First-principles data

CaGa2S4 (Cccm, no. 66) by r²SCAN -> hole mass (along b) 0.51 m_e, hole mass (along a) 1.3 m_e, hole mass (along c) 1.3 m_e
Cl2La2Se (R-3m, no. 166) by r2SCAN+rVV10 -> field gradient Vzz (La) 1.14 ×10²¹ V/m², field gradient's asymmetry (La) 0.00, quadrupole coupling size (La) 5.69 MHz, highest NQR line (La) 1.22 MHz, field gradient Vzz (Se) 1.60 ×10²¹ V/m², field gradient's asymmetry (Se) 0.00
AsClF2 (Ama2, no. 40) by r2SCAN+rVV10 shifted to the HSE06 gap -> refractive index at 589 nm (along a) 1.63, refractive index at 589 nm (along b) 1.90, refractive index at 589 nm (along c) 1.63
Ba2O4Pt (I4/mmm, no. 139) by r²SCAN -> colour CIELAB (L*) 59, colour CIELAB (a*) -11, colour CIELAB (b*) 35, colour CIELAB (C*) 37
CaInPt2Sn (P21/m, no. 11) by r²SCAN -> absorption of a small sphere in water (400 to 700 nm) 27 μm²/μm³, absorption of a small sphere in water (700 to 1350 nm) 4.4 μm²/μm³
Cs2TlRuI6 (R-3), 99Ru Mössbauer spectrum by r2SCAN+rVV10 -> isomer shift against Ru metal (Ru) -0.75 mm/s, quadrupole coupling (Ru) 1.32 mm/s, field gradient Vzz (Ru) 17.0 ×10²¹ V/m², field gradient's asymmetry (Ru) 0.16
TiNi2Zn (Fm-3m) by r²SCAN -> volume 12 Å³/atom
Rh6Ti5V (Immm, no. 71) by r²SCAN -> electrons per atom (filled shells, Ti 3d) 2.8, band centre from the Fermi level (filled shells, Ti 3d) -2.63 eV, electrons per atom (filled shells, V 3d) 3.8, band centre from the Fermi level (filled shells, V 3d) -1.83 eV, electrons per atom (filled shells, Rh 4d) 8.3, band centre from the Fermi level (filled shells, Rh 4d) -3.36 eV
B2Co5Ta3 (P4/mbm, no. 127) by r²SCAN -> net magnetic moment 0.0 μB/atom
O15Pd5Sr6 (C2, no. 5) by HSE -> calculated least direct gap 2.55 eV, calculated band gap with spin-orbit coupling 2.51 eV
CdOSSr (P63mc, no. 186) by r²SCAN -> nearest neighbours (Cd–O) 2.12 Å, nearest neighbours (Sr–O) 2.45 Å, nearest neighbours (Cd–S) 2.57 Å
CuMg3Pt2Y3 (P-62m, no. 189) by r²SCAN -> electrons per atom (filled shells, Y 4d) 2.3, band centre from the Fermi level (filled shells, Y 4d) -2.25 eV, electrons per atom (filled shells, Pt 5d) 9.1, band centre from the Fermi level (filled shells, Pt 5d) -3.53 eV, electrons per atom (filled shells, Cu 3d) 9.8, band centre from the Fermi level (filled shells, Cu 3d) -3.21 eV